DFT results

We ran r2SCAN on a neutral Hg vacancy (site 1 of 2) in Cd5Hg2Se7 (P1) (28-atom cell, from the pure elements) and found that its formation energy is 2.63 eV.
When a (110)-oriented surface of MgY5Sc4 (P4/mmm) (thickness t = 7.3 Å) is calculated with PBEsol, the density of electronic states g(E) within roughly 0.2 eV on either side of the Fermi level is 2.247 states/eV per atom.
We ran r2SCAN on a (010)-oriented surface of Cu2GeS3 (copper germanium sulphide) (Fdd2) (thickness t = 16.7 Å) and found that its EA is 4.55 eV.
When the (010) surface of Sr2HfPbO6 (P21/c) (11.8 Å film) is calculated with HSE06, the surface energy γ is 1.13 J/m^2.